Calculated properties

| compound | space group | case | lab value | method | result |
|---|---|---|---|---|---|
| Mg2VO4 | Cm | compare: mixture | - | PBEsol | volume V from the PBE functional revised for solids (PBEsol) 10.45 Å3/atom; PBEsol formation energy -2.516 eV atom⁻¹; maximum local magnetic moment (PBEsol) 0.81 μB |
| LiNbO3-type ScFeO3 | - | - | - | r2SCAN | cell volume per atom 10.8 Å3/atom |
| HgCaTe2 | P-42_1m, no. 113 | - | - | r2SCAN+rVV10 | cell volume per atom 31.2 Å3/atom |
| V5InO12 | C2/c, no. 15 | - | - | r2SCAN+U | cell volume per atom 12.4 Å3/atom |
| Fe8Nb3Zr | P3m1, no. 156 | (10-11) slab | - | PBEsol | specific surface energy 3.10 J/m2 |
| Ni2Ir2S5 | R-3m | - | - | r2SCAN+rVV10 | cell volume per atom 16.1 Å3/atom |
| wurtzite HgSe | - | (10-10) slab | HgSe (F-43m): ionisation energy 5.8 eV (photoelectric threshold) | r2SCAN+rVV10 | ionization potential (IP) 5.49 eV |
| CuP2O6 | C2/c | - | - | r2SCAN | maximum altermagnetic splitting ΔE_max 0.14 eV; average AM spin splitting 0.023 eV; stabilization energy of the best altermagnetic state over the best non-altermagnetic state 0.0 meV per magnetic atom |